Calculated properties

r2SCAN predicts that TiRh2Ga (Fm-3m) has a theoretical density of 9.523 g cm⁻³, a mean nearest-neighbour distance of 2.636 Å, a unit-cell edge length a of 6.087 Å and an average distance from the Rh site to its 8 nearest neighbors of 2.636 Å.

PBEsol gives Tl2HCl (P4/mmm) a theoretical density of 6.784 g cm⁻³, a mean nearest-neighbour distance of 2.983 Å, a unit-cell edge length a of 4.274 Å, a cell parameter along the c axis of 5.966 Å and an average distance from the Tl site to its 6 nearest neighbors of 3.009 Å.

HSE06 predicts that KAgCrO4 (I-4) has a theoretical density of 2.992 g cm⁻³, a mean nearest-neighbour distance of 1.885 Å, a unit-cell edge length a of 5.876 Å, a cell parameter along the c axis of 8.451 Å and an average distance from the K site to its 4 nearest neighbors of 2.707 Å.

r2SCAN gives LaCoAuGa2 (P4/nmm) a theoretical density of 9.374 g cm⁻³, a mean nearest-neighbour distance of 2.607 Å, a unit-cell edge length a of 4.439 Å, a cell parameter along the c axis of 9.606 Å and an average distance from the Co site to its 5 nearest neighbors of 2.386 Å.

PBEsol gives La2Fe2O3S2 (I4/mmm) (alternating spin-up and spin-down (101) planes) a theoretical density of 6.100 g cm⁻³ and a mean nearest-neighbour distance of 2.261 Å.

r2SCAN predicts that BaCaScTiO6 (F-43m) has a theoretical density of 4.672 g cm⁻³, a mean nearest-neighbour distance of 2.140 Å, a unit-cell edge length a of 8.045 Å and an average distance from the Ca site to its 12 nearest neighbors of 2.845 Å.

r2SCAN predicts that Ag2I4BrCl (Pm) has a theoretical density of 4.843 g cm⁻³, a mean nearest-neighbour distance of 2.701 Å, a unit-cell edge length a of 4.366 Å, a b lattice parameter of 12.67 Å, a cell parameter along the c axis of 5.349 Å and a lattice parameter β (conventional cell) of 103.7 deg.

r2SCAN predicts that PdPt3Si8 (Pm-3m) has a theoretical density of 7.953 g cm⁻³, a mean nearest-neighbour distance of 2.491 Å, a unit-cell edge length a of 5.762 Å and an average distance from the Si site to its 4 nearest neighbors of 2.495 Å.

PBEsol gives Gd6TaO12 (R-3) a theoretical density of 8.349 g cm⁻³, a mean nearest-neighbour distance of 2.140 Å, a unit-cell edge length a of 9.833 Å, a cell parameter along the c axis of 9.380 Å and an average distance from the Gd site to its 6 nearest neighbors of 2.310 Å.

r2SCAN gives Mg6SnSSe6 (R3m) a theoretical density of 4.334 g cm⁻³, a mean nearest-neighbour distance of 2.741 Å, a unit-cell edge length a of 3.890 Å, a cell parameter along the c axis of 67.57 Å and an average distance from the Mg site to its 6 nearest neighbors of 2.730 Å.

r2SCAN gives Zn2Sb2O7 (C2/m) a theoretical density of 5.150 g cm⁻³, a mean nearest-neighbour distance of 1.926 Å, a unit-cell edge length a of 6.249 Å, a b lattice parameter of 9.521 Å, a cell parameter along the c axis of 5.283 Å and a lattice parameter β (conventional cell) of 93.83 deg.

r2SCAN predicts that Al9In3N2 (P-3m1) has a theoretical density of 4.208 g cm⁻³, a mean nearest-neighbour distance of 2.431 Å, a unit-cell edge length a of 6.097 Å, a cell parameter along the c axis of 7.542 Å and a mean distance between the Al site and its first-shell neighbors of 2.365 Å.

r2SCAN predicts that Pb3Ni2O5 (Cmmm) has a theoretical density of 9.328 g cm⁻³, a mean nearest-neighbour distance of 2.076 Å, a unit-cell edge length a of 3.849 Å, a b lattice parameter of 21.80 Å, a cell parameter along the c axis of 3.475 Å and a mean distance between the Pb site and its first-shell neighbors of 2.599 Å.

r2SCAN gives In4AlPAs4 (Imm2) a theoretical density of 5.088 g cm⁻³, a mean nearest-neighbour distance of 2.545 Å, a unit-cell edge length a of 4.216 Å, a b lattice parameter of 21.20 Å, a cell parameter along the c axis of 5.968 Å and an average distance from the As site to its 4 nearest neighbors of 2.609 Å.

r2SCAN gives Ni5Ag2Sb (I4/mmm) a theoretical density of 9.963 g cm⁻³, a mean nearest-neighbour distance of 2.568 Å, a unit-cell edge length a of 3.869 Å, a cell parameter along the c axis of 14.05 Å and an average distance from the Ag site to its 12 nearest neighbors of 2.708 Å.

HSE06 gives RbKAgP (P2_1/m) a theoretical density of 3.610 g cm⁻³, a mean nearest-neighbour distance of 2.932 Å, a unit-cell edge length a of 6.321 Å, a b lattice parameter of 6.086 Å, a cell parameter along the c axis of 6.514 Å and a lattice parameter β (conventional cell) of 104.8 deg.

HSE06 predicts that Ag2HfWO6 (Fm-3m) has a theoretical density of 8.926 g cm⁻³ and a unit-cell edge length a of 7.945 Å.

r2SCAN gives PdNiSb4 (P4/mmm) a theoretical density of 7.940 g cm⁻³, a mean nearest-neighbour distance of 2.784 Å, a unit-cell edge length a of 4.570 Å, a cell parameter along the c axis of 6.531 Å and an average distance from the Ni site to its 8 nearest neighbors of 2.771 Å.

r2SCAN gives Rh4NiAgZn6 (I4/mmm) a theoretical density of 10.01 g cm⁻³, a mean nearest-neighbour distance of 2.570 Å, a unit-cell edge length a of 4.262 Å, a cell parameter along the c axis of 17.73 Å and an average distance from the Ag site to its 8 nearest neighbors of 2.616 Å.

PBEsol predicts that SnSi2 (P6/mmm) has a theoretical density of 5.013 g cm⁻³, a mean nearest-neighbour distance of 2.651 Å, a unit-cell edge length a of 4.223 Å, a cell parameter along the c axis of 3.751 Å and a minimum Sn–neighbor distance d_min of 3.076 Å.

PBEsol gives Al3Cu7 (Cm) a theoretical density of 7.057 g cm⁻³, a mean nearest-neighbour distance of 2.492 Å, a unit-cell edge length a of 15.01 Å, a b lattice parameter of 2.808 Å, a cell parameter along the c axis of 6.021 Å and a lattice parameter β (conventional cell) of 102.8 deg.

PBEsol predicts that BaCo2Si (P6_3/mmc) (remark: doubtful) has a theoretical density of 6.049 g cm⁻³ and a cell parameter along the c axis of 11.06 Å.

r2SCAN gives TiNb3Ga4 (Pmm2) a theoretical density of 7.670 g cm⁻³, a mean nearest-neighbour distance of 2.542 Å, a unit-cell edge length a of 3.529 Å, a b lattice parameter of 3.746 Å, a cell parameter along the c axis of 9.917 Å and an average distance from the Ga site to its 2 nearest neighbors of 2.448 Å.

r²SCAN+rVV10 gives CrSBr (C2/m) a theoretical density of 4.175 g cm⁻³, a mean nearest-neighbour distance of 2.425 Å, a unit-cell edge length a of 13.37 Å, a b lattice parameter of 3.517 Å, a cell parameter along the c axis of 6.220 Å and a lattice parameter β (conventional cell) of 116.9 deg. In experiments on CrSBr (Pmmn), the density is 4.099 g/cm³ (single crystal, 294 K, X-ray density, single-crystal X-ray diffraction).

HSE06 gives AgLuTe2 (R-3m) a theoretical density of 7.810 g cm⁻³, a mean nearest-neighbour distance of 3.052 Å, a unit-cell edge length a of 4.330 Å, a cell parameter along the c axis of 21.14 Å and an average distance from the Ag site to its 6 nearest neighbors of 3.070 Å. In experiments on AgLuTe2 (trigonal, CuScS2 type, P3m1), the density is 8.06 g/cm³ (X-ray).

PBEsol gives CaBiF6 (P3) a theoretical density of 3.791 g cm⁻³, a mean nearest-neighbour distance of 2.108 Å, a unit-cell edge length a of 6.052 Å and a cell parameter along the c axis of 15.04 Å.

r2SCAN gives Ga5N3PAs (Imm2) a theoretical density of 5.540 g cm⁻³, a mean nearest-neighbour distance of 2.105 Å, a unit-cell edge length a of 3.517 Å, a b lattice parameter of 3.518 Å, a cell parameter along the c axis of 24.06 Å and a mean distance between the Ga site and its first-shell neighbors of 2.117 Å.

r2SCAN predicts that TiRu2Al5 (Pmmm) has a theoretical density of 5.593 g cm⁻³, a mean nearest-neighbour distance of 2.630 Å, a unit-cell edge length a of 4.260 Å, a b lattice parameter of 4.306 Å, a cell parameter along the c axis of 6.230 Å and an average distance from the Ru site to its 12 nearest neighbors of 2.775 Å.

r²SCAN+D3(BJ) gives carbon diselenide (P4_2/mnm) a theoretical density of 3.065 g cm⁻³, a mean nearest-neighbour distance of 1.690 Å, a unit-cell edge length a of 5.600 Å, a cell parameter along the c axis of 5.873 Å and a mean distance between the Se site and its first-shell neighbors of 1.690 Å.

PBEsol gives CsNbCl3 (P6_3/mmc) a theoretical density of 4.162 g cm⁻³, a mean nearest-neighbour distance of 2.729 Å, a unit-cell edge length a of 7.677 Å, a cell parameter along the c axis of 5.193 Å and an average distance from the Nb site to its 6 nearest neighbors of 2.556 Å.

PBEsol gives MoSi2 (P4/mmm) a theoretical density of 5.400 g cm⁻³, a mean nearest-neighbour distance of 2.418 Å, a unit-cell edge length a of 2.994 Å, a cell parameter along the c axis of 5.217 Å and an average distance from the Mo site to its 8 nearest neighbors of 2.557 Å. As measured, MoSi2 (C11b, I4/mmm) has a density of 6260 kg/m³, or 6.26 g/cm³.

PBEsol gives K2PdS2 (Cmc2_1) a theoretical density of 3.396 g cm⁻³, a mean nearest-neighbour distance of 2.675 Å, a unit-cell edge length a of 3.612 Å, a b lattice parameter of 11.47 Å, a cell parameter along the c axis of 11.74 Å and a mean distance between the K site and its first-shell neighbors of 3.273 Å.